Simulation summary

With r2SCAN+rVV10, we obtain for an unsupported (110) nanosheet comprising 8 cationic layers of orthorhombic Pca21-HfO₂ (polar axis [001], NH occupying surface O sites at a coverage of 1 per 36 Å² on each face) (remark: the same calculation in HSE06 missed its lab check; sensitive to the arrangement of H; the k-mesh can miss a band edge) an ionisation energy from the bulk band edge (mean of both faces) of 6.15 eV.